{"compound": "CaZrTeO6", "space_group": "P312", "method": "DFT-r2SCAN", "lattice thermal conductivity along a at 300 K by the Boltzmann equation in r2SCAN [W/(m K)]": 7.07, "lattice thermal conductivity along b at 300 K by the Boltzmann equation in r2SCAN [W/(m K)]": 7.07, "lattice thermal conductivity along c at 300 K by the Boltzmann equation in r2SCAN [W/(m K)]": 3.85, "free path beyond which half of the heat is carried at 300 K by the Boltzmann equation in r2SCAN [nm]": 30.7, "mean lattice thermal conductivity with one isotope of each element at 300 K by the Boltzmann equation in r2SCAN [W/(m K)]": 6.07, "share of the heat-carrying phonons' scattering that is by four-phonon collisions at 300 K by the Boltzmann equation in r2SCAN [%]": 5.1}